[PBEsol] NbRe in Pm-3m: phonon-limited resistivity at 300 K along the best direction, with spin-orbit coupling = 4.70 μΩ cm, ratio of the highest to the lowest resistivity by direction, with spin-orbit coupling = 1, resistivity at 300 K of a square wire 8 nm wide, with spin-orbit coupling = 21.8 μΩ cm
[r2SCAN] LiCuHfS3 in Cmc21, orthorhombic: formation energy = -1.31 eV per atom
[r2SCAN+rVV10] LaHCl in R-3m, rhombohedral: formation energy = -1.69 eV per atom
[r2SCAN] Zn2SiO4 in I-42d, tetragonal: mean electron effective mass = 0.36 electron masses
[r2SCAN] SrMg3Sb2H2 in P-3m1, trigonal: calculated band gap = 1.18 eV
[optB86b-vdW] YThSe4 in P4mm, tetragonal: net magnetic moment = 0.00 μB per atom
[HSE06] NaSe in P63/mmc, hexagonal: calculated least direct gap = 1.41 eV
[r2SCAN] ScRh3HgIn in P3m1: formation energy = -0.60 eV per atom
[HSE06] Bi2GeTeSe3 in R3m: calculated band gap = 0.72 eV
[rev-vdW-DF2] MgSb2Te4 in R-3m, rhombohedral: volume = 31.2 Å³ per atom
[r2SCAN] CaCu2O2 in I41/amd: volume = 13.1 Å³ per atom
[PBEsol] BaAgO2 in P4/mmm: volume = 16.3 Å³ per atom
[r2SCAN+rVV10] LiBeF3 in P-421c, tetragonal: net magnetic moment = 0.00 μB per atom
[r2SCAN+rVV10] CsMgInSb2 in I-4m2, tetragonal: calculated least direct gap = 0.39 eV
[phonons alone in PBEsol, at 300 K] Na2PdF in R-3m, rhombohedral: mean free path of electrons at 300 K = 18.5 nm
[r2SCAN] LuCo3O6 in Cmcm, orthorhombic: calculated band gap = 1.78 eV
[r2SCAN] TiCu5 in F-43m: formation energy = -0.01 eV per atom
[r2SCAN] Tl2Cu2Sn3Se8 in C2/m, monoclinic: volume = 28.6 Å³ per atom
[HSE06] KBeAs in Pnma: calculated band gap = 2.25 eV
[phonons alone in PBEsol, at 300 K] MgAg7 in P-6m2, hexagonal: mean free path of electrons at 300 K = 33.5 nm
[HSE06] Li2GaAlSi2 in P-4m2: static dielectric constant = 18.3
[rev-vdW-DF2] SrZnN in P4/nmm, tetragonal: formation energy = -0.46 eV per atom
[r2SCAN] SrCo2PtO6 in Cmmm, orthorhombic: density = 7.78 g/cm³, cohesive energy = 4.81 eV/atom, states at Fermi level = 0.335 per eV per atom
[HSE06, of the electrons alone, at long wavelengths] NaAgF4 in I4/mcm, tetragonal: birefringence = 0.060, refractive index = 1.548